DFT results

Task: estimate the evGW0@r²SCAN result for SrCaMo2O8 [I-4].
Answer: computed band gap 6.10 eV